First-principles data

Within PBEsol ΔSCF on r2SCAN geometries, a phosphorus–sulfur defect pair (P(Si)–S(O)) in α-quartz SiO2 (P3221) (charge -1, atom: S with 1 Si at 2.01 Å, part of the defect) (remark: such values missed their lab check, which had only other elements) is found to have a S 2p XPS chemical shift vs. S on the O site (q = 0) of -2.89 eV.
Within HSE06 ΔSCF on r2SCAN geometries, a hydrogen–hydrogen defect pair (H(i)–H(i)) in molybdenite (MoS2) (P63/mmc) (2H polytype, at the measured lattice, charge 0, atom: S with 3 Mo at 2.38 to 2.40 Å, 2.2 Å from the defect) (remark: such values missed their lab check, which had only other elements) is found to have a S 2p core-level shift (CLS) referenced to the ideal bulk crystal of 0.07 eV.
S on O's site next to interstitial Zn in wurtzite ZnO (P63mc) (charge +2, atom: S with 5 Zn at 2.28 to 2.40 Å, part of the defect) was studied in r2SCAN ΔSCF (remark: such values missed their lab check, which had only other elements), where its S 2p XPS chemical shift vs. S on the O site (q = 0) equals 1.26 eV, its initial-state component of the S 2p XPS chemical shift, referenced to sulfur substituting for oxygen in the 0 charge state equals 1.38 eV and its final-state component of the S 2p CLS (vs. S_O with q = 0) equals -0.12 eV.
A vacancy of S next to a vacancy of S in 2H-WS2 (P63/mmc) (2H polytype, at the measured lattice, charge 0, atom: S with 3 W at 2.39 to 2.44 Å, 3.0 Å from the defect) was studied in PBEsol ΔSCF on r2SCAN geometries (remark: such values missed their lab check, which had only other elements), where its S 2p core-level shift (CLS) referenced to the ideal bulk crystal equals 0.07 eV.
Within r2SCAN ΔSCF, a sulfur–oxygen defect pair (S(Si)–O(i)) in c-Si (charge 0, atom: S with 3 Si at 2.20 to 2.65 Å and 1 O at 2.65 Å, part of the defect) (remark: such values missed their lab check, which had only other elements; one k-point can split like atoms by about 0.3 eV; less sure, as charge may have moved towards the hole) is found to have a S 2p XPS chemical shift vs. S on the Si site (q = 0) of -0.87 eV and a final-state component of the S 2p CLS (vs. S_Si with q = 0) of 0.35 eV.
A sulfur–vacancy defect pair (S(O)–v(O)) in monoclinic HfO2 (P21/c) (charge +2, on the O site with 3 Hf at 2.04 to 2.14 Å, atom: S with 4 Hf at 2.43 to 2.71 Å and 6 O at 2.64 to 3.13 Å, part of the defect) was studied in PBEsol ΔSCF on r2SCAN geometries (remark: such values missed their lab check, which had only other elements), where its S 2p XPS chemical shift vs. S on the O site (q = 0) equals 0.94 eV.